Computed values

When a surface Ru atom (bonded to 6 Al and 4 Ru, and to C of the adsorbate; level with the adsorbate-free surface's top heavy atom) beside intact adsorbed COS on bare, unpassivated (110) RuAl (coverage = 1.00/nm2) is calculated with PBEsol ΔSCF on r²SCAN+rVV10 geometries (remark: its lab check passed, but had no case like this; at best metastable, as a reacted form is lower), the core-level Ru 3d5/2 binding-energy shift (relative to the substrate's own line) is 0.22 eV.